Calculated properties

* monoclinic Ta$_2$TeSe$_2$ (No. 12): r²SCAN+rVV10 density of states at the Fermi energy including spin-orbit interaction 0.36 per eV per atom
* Au3In2Bi2 (C2/m): r²SCAN+rVV10 density of states at the Fermi energy including spin-orbit interaction 0.35 per eV per atom
* tetragonal TaVRhIr (No. 119): DFT (r2SCAN) density of states at the Fermi energy including spin-orbit interaction 0.59 per eV per atom, SOC-corrected cohesive energy 6.53 eV/atom
* tetragonal Ir$_5$Pt (No. 123): DFT (r2SCAN) density of states at the Fermi energy including spin-orbit interaction 1.02 per eV per atom, SOC-corrected cohesive energy 6.16 eV/atom
* tetragonal Pd$_{15}$Ga$_4$Bi (No. 123): DFT (r2SCAN) density of states at the Fermi energy including spin-orbit interaction 0.64 per eV per atom
* tetragonal Ti$_5$Re$_4$Rh (No. 123): DFT (r2SCAN) density of states at the Fermi energy including spin-orbit interaction 0.51 per eV per atom
* tetragonal Mg$_3$TaPd$_{12}$ (No. 123): DFT (r2SCAN) density of states at the Fermi energy including spin-orbit interaction 0.82 per eV per atom
* tetragonal Fe$_2$Pt$_3$Ag (No. 123): DFT (r2SCAN) density of states at the Fermi energy including spin-orbit interaction 0.67 per eV per atom
* tetragonal Y$_2$HfIr$_4$Si$_3$ (No. 115): DFT (r2SCAN) density of states at the Fermi energy including spin-orbit interaction 0.36 per eV per atom, SOC-corrected cohesive energy 6.48 eV/atom
* tetragonal Ba$_2$AuGa$_4$Al$_3$ (No. 115): DFT (r2SCAN) density of states at the Fermi energy including spin-orbit interaction 0.33 per eV per atom
* monoclinic Sr$_2$AlSn$_3$ (No. 8): DFT (r2SCAN) density of states at the Fermi energy including spin-orbit interaction 0.44 per eV per atom
* orthorhombic Sr$_5$Pb$_4$ (No. 62): DFT (r2SCAN) density of states at the Fermi energy including spin-orbit interaction 0.85 per eV per atom